Calculated properties

oxygen on the (111) face of palladium subjected to +7.5% strain by PET-MAD (a learned potential) -> oxygen adsorption energy (θ = 1/4 ML) -2.53 eV, adsorption energy of oxygen on increasing the coverage from 1/4 to 1/2 ML -2.05 eV, incremental adsorption energy of O from 1/2 to 1 ML coverage -0.957 eV, wavenumber of the perpendicular mode of adsorbed O at 1/4 ML 367 1/cm
O/Ti(0001) by r²SCAN (VASP) -> oxygen adsorption energy (θ = 1/4 ML) -6.36 eV, work function shift at 1/4 ML coverage -0.18 eV
oxygen on the (111) face of aluminum subjected to -2.5% strain by the mean of r²SCAN and BEEF-vdW -> oxygen adsorption energy (θ = 1/4 ML) -4.37 eV, adsorption energy of oxygen on increasing the coverage from 1/4 to 1/2 ML -4.54 eV, incremental adsorption energy of O from 1/2 to 1 ML coverage -4.92 eV, work function shift at 1/4 ML coverage -0.02 eV, ΔE for exchanging the top two layers in the presence of oxygen 0.00 eV per atom
oxygen on a monolayer of Rh on Pd on Ir(111) at +8% strain by PET-MAD (a learned potential) -> oxygen adsorption energy (θ = 1/4 ML) -3.87 eV, adsorption energy of oxygen on increasing the coverage from 1/4 to 1/2 ML -3.14 eV, incremental adsorption energy of O from 1/2 to 1 ML coverage -2.54 eV, wavenumber of the perpendicular mode of adsorbed O at 1/4 ML 334 1/cm
atomic oxygen on a Ru monolayer on Rh/Ru(0001) by r²SCAN (VASP) -> oxygen adsorption energy (θ = 1/4 ML) -3.21 eV, work function shift at 1/4 ML coverage 0.25 eV
oxygen on +4%-strained Ir_ML/Pt/Pd(111) by r²SCAN (our DFT code, four layers) -> oxygen adsorption energy (θ = 1/4 ML) -2.80 eV, adsorption energy of oxygen on increasing the coverage from 1/4 to 1/2 ML -1.89 eV, incremental adsorption energy of O from 1/2 to 1 ML coverage -1.49 eV, work function shift at 1/4 ML coverage -0.08 eV
atomic oxygen on the Cu monolayer supported on Pd/V(110) at a strain of +4% by PET-MAD (a learned potential) -> oxygen adsorption energy (θ = 1/4 ML) -3.33 eV, adsorption energy of oxygen on increasing the coverage from 1/4 to 1/2 ML -2.05 eV, incremental adsorption energy of O from 1/2 to 1 ML coverage -0.866 eV, wavenumber of the perpendicular mode of adsorbed O at 1/4 ML 236 1/cm
oxygen on -2.5%-strained Al_ML/Pt/Re(0001) by PET-MAD (a learned potential) -> oxygen adsorption energy (θ = 1/4 ML) -5.30 eV, adsorption energy of oxygen on increasing the coverage from 1/4 to 1/2 ML -5.75 eV, incremental adsorption energy of O from 1/2 to 1 ML coverage -6.20 eV, wavenumber of the perpendicular mode of adsorbed O at 1/4 ML 479 1/cm
oxygen on -3%-strained Re_ML/Os/W(110) by PET-MAD (a learned potential) -> oxygen adsorption energy (θ = 1/4 ML) -4.97 eV, adsorption energy of oxygen on increasing the coverage from 1/4 to 1/2 ML -4.12 eV, incremental adsorption energy of O from 1/2 to 1 ML coverage -3.38 eV, wavenumber of the perpendicular mode of adsorbed O at 1/4 ML 486 1/cm
oxygen on Nb(110) by the mean of r²SCAN and BEEF-vdW -> oxygen adsorption energy (θ = 1/4 ML) -4.78 eV, adsorption energy of oxygen on increasing the coverage from 1/4 to 1/2 ML -4.58 eV, incremental adsorption energy of O from 1/2 to 1 ML coverage -3.86 eV, work function shift at 1/4 ML coverage -0.082 eV, wavenumber of the perpendicular mode of adsorbed O at 1/4 ML 465 1/cm, ΔE for exchanging the top two layers in the presence of oxygen 0.00 eV per atom
O/Pb/Pb/Y(0001) by PET-MAD (a learned potential) -> oxygen adsorption energy (θ = 1/4 ML) -2.58 eV, adsorption energy of oxygen on increasing the coverage from 1/4 to 1/2 ML -2.78 eV, incremental adsorption energy of O from 1/2 to 1 ML coverage -2.36 eV, wavenumber of the perpendicular mode of adsorbed O at 1/4 ML 248 1/cm
oxygen chemisorbed on a one-atom-thick aluminum overlayer on the (110) face of vanadium by r²SCAN (VASP) -> oxygen adsorption energy (θ = 1/4 ML) -4.36 eV, adsorption energy of oxygen on increasing the coverage from 1/4 to 1/2 ML -4.33 eV, incremental adsorption energy of O from 1/2 to 1 ML coverage -4.81 eV, work function shift at 1/4 ML coverage 0.18 eV, wavenumber of the perpendicular mode of adsorbed O at 1/4 ML 431 1/cm
O on V/Co/V(110) (ε = -4.8%) by PET-MAD (a learned potential) -> oxygen adsorption energy (θ = 1/4 ML) -5.94 eV, adsorption energy of oxygen on increasing the coverage from 1/4 to 1/2 ML -5.26 eV, incremental adsorption energy of O from 1/2 to 1 ML coverage -4.20 eV, wavenumber of the perpendicular mode of adsorbed O at 1/4 ML 544 1/cm
oxygen on Ag(111) at +2% strain by HSE06 (VASP) -> oxygen adsorption energy (θ = 1/4 ML) 0.179 eV, work function shift at 1/4 ML coverage 1.35 eV
oxygen on the (0001) face of hafnium subjected to -3% strain by PET-MAD (a learned potential) -> oxygen adsorption energy (θ = 1/4 ML) -7.22 eV, adsorption energy of oxygen on increasing the coverage from 1/4 to 1/2 ML -6.86 eV, incremental adsorption energy of O from 1/2 to 1 ML coverage -6.41 eV, wavenumber of the perpendicular mode of adsorbed O at 1/4 ML 486 1/cm
oxygen on a monolayer of Os on Ru on Os(0001) at +1% strain by PET-MAD (a learned potential) -> oxygen adsorption energy (θ = 1/4 ML) -3.71 eV, adsorption energy of oxygen on increasing the coverage from 1/4 to 1/2 ML -3.26 eV, incremental adsorption energy of O from 1/2 to 1 ML coverage -2.65 eV, wavenumber of the perpendicular mode of adsorbed O at 1/4 ML 517 1/cm